Calculated properties

## palladium nickel germanide (PdNiGe) [P6_3/mmc]
PET-OMat-S (machine-learned potential) results
remark: without LO-TO splitting
highest phonon wavenumber at q = 0 (without LO–TO splitting): 241 cm⁻¹

## Ti3Cu intermetallic [Pm-3n]
GGA-PBEsol results
remark: without LO-TO splitting
highest phonon wavenumber at q = 0 (without LO–TO splitting): 305 cm⁻¹

## cadmium zinc sulfide (CdZnS2) [P3m1], biaxially strained by -1.5% in the (0001) plane
GGA-PBE results
remark: without LO-TO splitting
highest phonon wavenumber at q = 0 (without LO–TO splitting): 328 cm⁻¹

## barium calcium lead sulfide (BaCa2PbS) [P4/mmm]
WC results
remark: without LO-TO splitting
highest phonon wavenumber at q = 0 (without LO–TO splitting): 329 cm⁻¹

## W2TaSi6 [Fmmm]
SevenNet-0 (machine-learned potential) results
remark: without LO-TO splitting
highest phonon wavenumber at q = 0 (without LO–TO splitting): 344 cm⁻¹

## In2GaAlSb4 [P3m1], +1.2% biaxial strain in the (0001) plane
PET-MAD-S 1.6 (machine-learned potential) results
remark: without LO-TO splitting
highest phonon wavenumber at q = 0 (without LO–TO splitting): 312 cm⁻¹

## HfZrO4 [P-4m2], -1.5% biaxial strain in the (001) plane
DFT-LDA results
remark: without LO-TO splitting
highest phonon wavenumber at q = 0 (without LO–TO splitting): 699 cm⁻¹

## gallium cobalt oxide (GaCoO3) [Pm-3m]
SevenNet-l3i5 (machine-learned potential) results
remark: without LO-TO splitting
highest phonon wavenumber at q = 0 (without LO–TO splitting): 572 cm⁻¹

## magnesium cadmium zinc oxide (Mg2CdZnO4) [Pm], biaxially strained by -2% in the (001) plane
GGA-PBEsol results
remark: without LO-TO splitting
highest phonon wavenumber at q = 0 (without LO–TO splitting): 607 cm⁻¹

## hafnium tin sulfide (HfSnS4) [P2/m]
optB88-vdW results
remark: without LO-TO splitting
highest phonon wavenumber at q = 0 (without LO–TO splitting): 318 cm⁻¹

## Fe5CoPtCu [P4/mmm]
SevenNet-0 (machine-learned potential) results
remark: without LO-TO splitting
highest phonon wavenumber at q = 0 (without LO–TO splitting): 289 cm⁻¹

## MgGeZnO3 [P3m1]
GGA-PBEsol results
remark: without LO-TO splitting
highest phonon wavenumber at q = 0 (without LO–TO splitting): 577 cm⁻¹